Calculated properties

formula	space group	theory	absorption of a small sphere in water (400 to 700 nm) [μm²/μm³]	absorption of a small sphere in water (700 to 1350 nm) [μm²/μm³]
Ag2PdMg4	#166	r2SCAN	25	2.4
Zn3Rh4Zr	#123	r2SCAN	12	5.7
CuPd6Ta	#123	r2SCAN	9.4	3.5
Ru7Ti4Sb6	#229	r2SCAN	10	3.5
HT-PtTiGe	-	r2SCAN	13	3.7
ScP2S6	#146	r2SCAN+rVV10	2.3	6.7
In7Ga2Bi2	C2/m	r2SCAN	5.4	1.4
scandium monoxide	#59	r2SCAN	23	11
Pd3RhBa2Sb4	#115	r2SCAN	26	7.7
Ni3Sc2Si5	#72	r2SCAN	13	5.3
UPTe	I4/mmm	r2SCAN	13	5.1
ZrRu3C	Pm-3m	r2SCAN	4.6	4.4
WMn2Sr3O9	#164	r2SCAN+U	12	7.0
IrSi2	#225	r2SCAN	36	3.5
GaZr4N3	P63/mmc	r2SCAN	20	3.8
Zn5Fe3	#65	r2SCAN	19	5.8
Sn2SrBa2As4	#12	r2SCAN+rVV10	12	6.4
Zr2Zn2Ga	Cmmm	r2SCAN	14	5.6
PtRuY2	#123	r2SCAN	21	6.6
PaAs	Fm-3m	r2SCAN	8.7	11
FeNi6Pd	P-6m2	r2SCAN	13	3.8
ZnCu2Ir	#119	r2SCAN	16	5.0
Ga2PtMgCa	#44	r2SCAN	21	5.5
Sn3ZnPt4Sr2	#115	r2SCAN	27	6.3